DFT results

At the RPBE on r2SCAN geometries level, Au impurity in Al1 Mo3 [#223] (chemical potentials bounded by the elemental phases or spontaneous vacancy formation, competing compounds not considered) (remark: the same calculation in r2SCAN missed its lab check; this route is in doubt) shows an equilibrium activation energy for diffusion by the Mo vacancy mechanism, relative to its most stable site (Mo-rich limit) of 6.15 eV and an activation energy for Mo-vacancy-mediated diffusion at equilibrium under Al-rich conditions, referenced to the most stable site of 4.83 eV.
At the RPBE on r2SCAN geometries level, Ta impurity in molybdenum phosphide [#187] (chemical potentials bounded by the elemental phases or spontaneous vacancy formation, competing compounds not considered) (remark: the same calculation in r2SCAN missed its lab check; this route is in doubt) shows an equilibrium activation energy for diffusion by the Mo vacancy mechanism, relative to its most stable site (Mo-rich limit) of 5.94 eV and an activation energy for Mo-vacancy-mediated diffusion at equilibrium under P-rich conditions, referenced to the most stable site of 4.69 eV.
According to PBEsol on r2SCAN geometries, Li impurity in molybdenum mononitride [#62] (chemical potentials bounded by the elemental phases or spontaneous vacancy formation, competing compounds not considered) (remark: the same calculation in r2SCAN missed its lab check; the perfect host can distort, which makes this less sure; this route is in doubt) has an equilibrium activation energy for diffusion by the Mo vacancy mechanism, relative to its most stable site (Mo-rich limit) of 3.94 eV and an activation energy for Mo-vacancy-mediated diffusion at equilibrium under N-rich conditions, referenced to the most stable site of 2.87 eV.
At the optB86b-vdW on r2SCAN geometries level, Ru impurity in trimolybdenum silicide [#223] (chemical potentials bounded by the elemental phases or spontaneous vacancy formation, competing compounds not considered) (remark: the same calculation in r2SCAN missed its lab check; this route is in doubt) shows an equilibrium activation energy for diffusion by the Mo vacancy mechanism, relative to its most stable site (Mo-rich limit) of 4.63 eV and an activation energy for Mo-vacancy-mediated diffusion at equilibrium under Si-rich conditions, referenced to the most stable site of 4.16 eV.